When Ca3N2 in P-3m1 is calculated with r2SCAN meta-GGA, the bulk modulus is 69 GPa.